Computed values

Q: What does hybrid DFT (HSE06) give for Ba3LaS4 (space group P2/c) (remark: doubtful: it includes the strain energy of another functional's geometry)?
A: The formation energy is -2.29 eV/atom.

Task: estimate the DFT (r2SCAN) result for Co6Fe3NiPd5 (space group Cm) (remark: doubtful: it includes the strain energy of another functional's geometry).
Answer: formation energy 0.07 eV/atom

Task: estimate the r2SCAN+SOC result for Nb6PtW (space group I4/mmm) (remark: doubtful: it includes the strain energy of another functional's geometry).
Answer: formation energy -0.17 eV/atom

Q: What does WC give for Au9BiIn3Sb2 (space group R3) (remark: doubtful: it includes the strain energy of another functional's geometry)?
A: The formation energy is 0.02 eV/atom.